Calculated properties

gaseous SbBr2, name: antimony dibromide
functional: ωB97M-V//ωB97X-D3(BJ)
remark: not checked against measurements; a ground state's spin is unsure
adiabatic electron affinity: 1.96 eV
anion vertical detachment energy: 3.60 eV

decomposition of surface-bound SiHOCH3 to surface-bound CH3O and SiH on silicon-terminated NbSi2(10-12)
functional: r2SCAN+rVV10//rev-vdW-DF2
remark: not checked against measurements; the surface itself rearranges
reaction energy (each species adsorbed separately): -0.55 eV

fluorinated β-Ga2O3(010), θ(F) = 11.6 nm⁻², ligand transfer F* + HCl → Cl* + HF, which hands Cl to a top Ga atom (originally bonded to 3 F and 2 O), surface unit cell of 1.37 nm²
functional: RPBE//r2SCAN+rVV10
remark: not checked against measurements; the surface is metastable, as it has a lower form
adsorption energy before reaction (negative if bound): -0.01 eV
reaction energy (from the separated reactants to the separated products): -0.22 eV
reaction energy (from the separated reactants to the adsorbed products, before desorption): -0.71 eV
desorption energy of the gaseous product: 0.49 eV

gas-phase reaction AlHBr2 → AlBr + HBr
functional: ωB97M(2)//PBE0-D3(BJ)
remark: the same calculation in ωB97M-V missed its lab check on main-group barriers
activation enthalpy at 298 K (one step): 277.4 kJ/mol

amorphous In-Ga-Zn oxide (In:Ga:Zn = 2:1:2), In atom (bonded to 5 O at 2.05 to 2.29 Å), defect-free, quenched sample 1
functional: r2SCAN with semicore states
remark: such values missed their lab check, which had only other elements; a learned potential made the glass
quadrupole coupling C_Q of ¹¹⁵In: -176 MHz

AlHMe2 adsorbed on Ir(111), with a quarter layer of O in fcc hollows (2×2), coverage 0.98 per nm², reacted: split into AlCH3 (on Ir and O), H (on Ir) and CH3 (on O), 1 Al-H and 1 Al-C bonds opened
functional: r2SCAN+rVV10
net Bader charge on the adsorbate's original atoms: 1.99 e
work function change on adsorption: -0.73 eV

gas-phase reaction TiCl4 + cyclo[CH2SiH2CH2SiH2] → Ti(CH2SiH2CH2SiH2Cl)Cl3, second reactant: a molecular model of a carbosilane ring of two Si; surface modeled: a low-k organosilicate
functional: transition-state theory with Eckart tunneling on PW6B95-D3(BJ)//ωB97X-D3(BJ)
remark: not checked against measurements; another of the model's groups binds in the highest saddle, which may lie too low
log10 of the rate constant in cm³ molecule⁻¹ s⁻¹ (100 °C, high-pressure limit): -31.0
log10 of the rate constant in cm³ molecule⁻¹ s⁻¹ (200 °C, high-pressure limit): -27.6
log10 of the rate constant in cm³ molecule⁻¹ s⁻¹ (300 °C, high-pressure limit): -25.3
log10 of the rate constant in cm³ molecule⁻¹ s⁻¹ (400 °C, high-pressure limit): -23.7

HN(CH3)2 adsorbate on Mo(111)
functional: rev-vdW-DF2
remark: this method missed its lab check on binding energies
harmonic free energy of adsorption at 10 Pa (200 °C): -0.08 eV
harmonic free energy of adsorption at 10 Pa (300 °C): 0.15 eV
harmonic free energy of adsorption at 10 Pa (400 °C): 0.39 eV

wurtzite GaN (P63mc), interstitial Co, charge +2, spin 3/2, about C3v symmetry, nucleus: Ga with 4 N at 1.90 to 2.02 Å and 1 Co at 2.58 Å, 2.58 Å from the atom with the most spin, mean of 3 alike
functional: HSE06
net spin on the atom (in its Voronoi cell): -0.002 electrons
net s spin on the atom (in its PAW sphere): -0.001 electrons
net p spin on the atom (in its PAW sphere): -0.001 electrons
net d spin on the atom (in its PAW sphere): 0.002 electrons

amorphous Si3N4 with 4.3 NH2 and 4.3 NH per 100 Å² of surface, reaction N-H* + GeCl4 → N-GeCl3* + HCl, 1.16 nm² surface unit cell
functional: HSE06-D3(BJ)//r2SCAN+rVV10
remark: not checked against measurements; its edge-sharing tetrahedra may be unusually reactive; one patch of a glass that a learned potential made; the adsorbed by-product has given its proton to another atom; the slab has a lower form
reaction energy (from the separated reactants to the adsorbed products): -0.70 eV
desorption energy of the gaseous product: 0.43 eV

a-In2O3, O atom (bonded to 4 In; to 3 In without the defect; 3.36 Å from the defect) at interstitial H (charge -1; as a hydroxyl; nearest metals In at 2.2 Å, In at 2.4 Å, In at 2.5 Å, In at 3.0 Å and In at 3.4 Å)
functional: r2SCAN
remark: such values missed their lab check; a learned potential made the glass; it may ionize in a larger cell; metals trap two of the electrons, and in HSE06 such forms are almost never as stable as charge +1; the sign means little, as η is near 1
quadrupole coupling C_Q of ¹⁷O: 1.94 MHz
field-gradient asymmetry η: 0.93

SiMe3Cl adsorbed on Ge(100)-(2×1), with one H on each dimer atom, molecular adsorption, coverage 0.78 nm⁻²
functional: r2SCAN+rVV10
deformation energy of the surface: 0.02 eV
deformation energy of the adsorbate: 0.01 eV
interaction energy of the deformed adsorbate and surface: -0.36 eV
nonlocal dispersion term of the adsorption energy: -0.29 eV

bare TiN(100), reaction aniline → NHPh* + H* (by N-H scission, with the H going to the surface's N), 1.16 nm² cell, gas at 10 Pa
functional: transition-state theory on optB88-vdW//r2SCAN+rVV10
remark: r2SCAN+rVV10 missed its lab check on sticking probabilities; with estimated vibrations
log10 of the rate constant of the reaction from the adsorbed state in s⁻¹ (250 °C): 5.3

amorphous HfO2 with 6.7 OH per nm², reaction O-H* + Hf(NMe2)4 → O-Hf(NMe2)3* + HNMe2 (Hf(NMe2)4 = tetrakis(dimethylamido)hafnium) at a full inhibitor layer of aniline (bound by aniline + OH* → C6H6N* + H2O; 4.2 per nm²), 1.19 nm² cell
functional: r2SCAN+rVV10
remark: not checked against measurements; a surface atom is drawn up, over an unknown barrier; one patch of a glass that a learned potential made
reaction energy (from the separated reactants to the adsorbed products): 0.01 eV
reaction energy (from the separated reactants to the separated products): 0.46 eV

Au(111) + 3.4 Cl nm⁻² (terrace), etch step *AuCl + *Cl → AuCl2(g) (the Au is an adatom, and takes Cl from the terrace), surface unit cell of 1.16 nm²
functional: transition-state theory on r2SCAN+rVV10
remark: not checked against measurements; the products lie above the transition state; the saddle may be that of another motion
log10 of the rate constant of crossing the barrier in s⁻¹ (25 °C): 10.3
log10 of the rate constant of crossing the barrier in s⁻¹ (250 °C): 11.2
log10 of the rate constant of crossing the barrier in s⁻¹ (600 °C): 11.7

isolated system of one neutral manganese atom and one neutral tantalum atom, different orbitals for different spins, lowest state found
functional: scalar-relativistic MP2
remark: unlike r2SCAN's
net number of unpaired spins (0.4 Å apart): 2
net number of unpaired spins (0.7 Å apart): 0.00